DFT results

* BaMoSe3 (P63/mmc), pressure: 3 GPa: PBEsol magnetic moment 0.25 μB per atom
* Li3AgSc4Se8 (P-3m1): PBEsol calculated band gap 0.56 eV
* Ni8As2P (C2/m), (001)-plane biaxial strain: +0.8%: HISS density of states within about 0.4 eV of the Fermi energy 0.286 states/eV per atom
* Co3PdNi2 (P3m1): MACE-MPA-0 (machine-learned potential) volume 11.8 Å3/atom
* Sc4MoIr3 (I4/mmm): PBEsol density 10.76 g/cm³, average nearest-neighbor distance 2.762 Å, a-axis length 4.506 Å, unit-cell edge length c 12.96 Å, average Sc-site bond length (8 nearest neighbors) 2.775 Å
* HfCuCd (P-62m): SevenNet-0 (machine-learned potential) (remark: doubtful: it relaxed to a cell whose proportions differ from the given one's by over 8%) volume 18.0 Å3/atom
* Ta2Mo8AlNi (P-1): HSE06 density of states within about 0.4 eV of the Fermi energy 0.619 states/eV per atom
* BaZn2Si (P63/mmc): PBEsol transverse elastic wave velocity in the polycrystal 1.895 km s⁻¹, Debye temperature ΘD from the average sound velocity 223.6 K
* C5H5NTe3 (P-1): rVV10 (remark: doubtful: the gap is so narrow that the bands may be inverted) mh* (harmonic average over directions) 1.526 mₑ
* MgPbZn2Se4 (I-42m), at the lattice parameters of MgCdZn2Se4: PBEsol average nearest-neighbor distance 2.473 Å, average Pb-site bond length (4 nearest neighbors) 2.831 Å
* CoAu5 (C2/m): EAM (force field) volume 16.0 Å3/atom
* K3NbSe2Te2 (Fmm2): TM calculated band gap 1.39 eV
* C3H5N9 (P-1), -1.5% biaxial strain in the (001) plane: HSEsol conduction-band effective mass 2.03 mₑ
* La2CoNiC (P4/mmm): HSE06 C33 324.4 GPa, C44 9.60 GPa, ν (Hill average) 0.344
* Ag3SO4F (P-43m): LDA+U calculated band gap 0.55 eV
* Cd2Hg4S3Se3 (P3m1): r²SCAN volume 27.7 Å3/atom